First-principles data

formula; method; remark; barrier height Φ_Bn [eV]; barrier height Φ_Bp [eV]
monolayer MoSi2N4/Ru (10-11); r2SCAN+rVV10 with HSE06 band edges; this method failed a lab check: a barrier's change between two contacts, against spectra; 0.0800; 2.30